Cs2K2ZnSb2 in R-3m by DFT-PBEsol => hole mass (harmonic mean over directions) 1.354 m_e, shear modulus (Hill average) 6.20 GPa, Young's modulus (Hill average) 15.83 GPa, elastic constant C11 21.12 GPa, elastic constant C12 7.83 GPa, elastic constant C13 4.21 GPa
orthorhombic gold gallium telluride (AuGaTe2) in #72, 2D sheet, layer count 1 by SCAN => hole mass (harmonic mean over directions) 0.235 m_e
monoclinic manganese gold oxide (MnAuO3) in #11 by DFT (r2SCAN) (remark: not the ground state) => hole mass (harmonic mean over directions) 2.157 m_e, largest spin moment on one atom 3.387 μB
CsKCd2P2 in C2/m by DFT-PBEsol => hole mass (harmonic mean over directions) 0.083 m_e
monoclinic HfPt2S2Se4 in #12 by r2SCAN+D3(BJ) => hole mass (harmonic mean over directions) 0.845 m_e
monoclinic CdPSe2S in #12, 2D sheet, layer count 1 by r2SCAN+D3(BJ) => hole mass (harmonic mean over directions) 0.552 m_e
monoclinic Ga5Al2N5P2 in #8 by DFT (r2SCAN) => hole mass (harmonic mean over directions) 0.430 m_e
orthorhombic Mg2GaSbN4 in #26 by sX-LDA => hole mass (harmonic mean over directions) 1.377 m_e
monoclinic ordered Zn0.75Hg0.25Se in #8 by hybrid DFT (HSE06) => hole mass (harmonic mean over directions) 0.309 m_e, energy of mixing from ZnSe and HgSe in the P63mc structure 17.02 meV/atom
Ba2Mg4SbAsBi2 in Cm by GAM (remark: doubtful: the gap is so narrow that the bands may be inverted) => hole mass (harmonic mean over directions) 0.107 m_e
monoclinic CsTaAs2O8 in #12 by mTASK (remark: doubtful) => hole mass (harmonic mean over directions) 5.377 m_e
orthorhombic ZrGeSSe3 in #36 by r2SCAN+D3(BJ) => hole mass (harmonic mean over directions) 0.521 m_e